Simulation summary

When ScCu4Ga in Cmmm is calculated with DFT-r2SCAN, the net magnetic moment is 0.0 μB per atom.
We ran r²SCAN+rVV10 on RbAuO2 in Cmcm and found that its net magnetic moment is 0.0 μB per atom.
We ran DFT-r2SCAN on HfTi2S6 in C2/m and found that its net magnetic moment is 0.0 μB per atom.
We ran DFT-r2SCAN on WMo2Te2O15 in R3c and found that its net magnetic moment is 0.0 μB per atom.
When Hf2C in P-3m1 is calculated with DFT-r2SCAN, the net magnetic moment is 0.0 μB per atom.
When SrMo2N2 in P-3m1 is calculated with DFT-PBEsol, the net magnetic moment is 0.0 μB per atom.
When Ba2B3S6Br in R-3c is calculated with DFT-HSE06, the net magnetic moment is 0.0 μB per atom.
We ran DFT-r2SCAN on ScTiMo2C4 in P-3m1 and found that its net magnetic moment is 0.0 μB per atom.